Computed values

Ag<sub>2</sub>GeTe<sub>2</sub>S [Cmc2<sub>1</sub>, #36], vacant sulfur site, at the chemical potential limit most favorable to the defect
functional: r2SCAN+rVV10 with HSE06 band edges
remark: further charges may be stable
ΔE<sub>f</sub>(q = -1) with the Fermi energy at the VBM: 1.42 eV
ΔE<sub>f</sub>(q = -2) with the Fermi energy at the VBM: 1.60 eV

BeZn<sub>3</sub>Te<sub>4</sub> [P-43m, #215], vacant tellurium site, at the chemical potential limit most favorable to the defect
functional: r2SCAN+rVV10 with HSE06 band edges
remark: further charges may be stable
ΔE<sub>f</sub>(q = +2) with the Fermi energy at the VBM: 1.04 eV
ΔE<sub>f</sub>(q = +1) with the Fermi energy at the VBM: 2.29 eV
ΔE<sub>f</sub>(q = 0) with the Fermi energy at the VBM: 2.64 eV
ΔE<sub>f</sub>(q = -1) with the Fermi energy at the VBM: 4.38 eV
ΔE<sub>f</sub>(q = -2) with the Fermi energy at the VBM: 5.80 eV